Simulation summary

| Crystal | Space group | System | Theory | Remark | Result |
|---|---|---|---|---|---|
| Ba3O (010) surface | Cmme | outermost layer a half-occupied layer of Ba, subsurface Ba and O | r2SCAN+rVV10 | - | mean tensile surface stress (τ11 + τ22)/2 0.0 N/m |
| TaTe5 (010) surface | Cmcm | outermost layer 2 Te, subsurface Te | r2SCAN+rVV10 | - | outward displacement of the outermost Te atoms relative to the slab centre 0.02 Å |
| double perovskite Sr2SmSbO6 | - | nitrogen atom occupying an oxygen lattice site, site 4e at 0.27 0.69 0.04 | r2SCAN with HSE06 band edges | 4f levels left out | acceptor level (0/-1) above Ev 2.47 eV; acceptor level (0/-1) below Ec 3.16 eV |
| Ti3Ge (100) surface | I-4 | outermost layer Ti, subsurface Ge and Ti | DFT (r2SCAN) | - | magnetic moment within the atomic spheres of the uppermost Ti atoms 1.03 μB |